Simulation summary

Compound & Symmetry & System & Theory & Result \\
\hline
ZrVRe & Imma, No. 74 & - & PET-OMAD-S (machine-learned potential) & formation energy -0.31 eV/atom \\
InGaAl2As3Sb & P21 & 2 + 2 superlattice & HSE06@PBE & calculated band gap 1.29 eV \\